Computed values

Task: estimate the BLYP result for layered CoLiO2.
Answer: computed widest gap in the density of states around E<sub>F</sub> 0.917 eV and computed highest occupied to lowest unoccupied eigenvalue gap 0.917 eV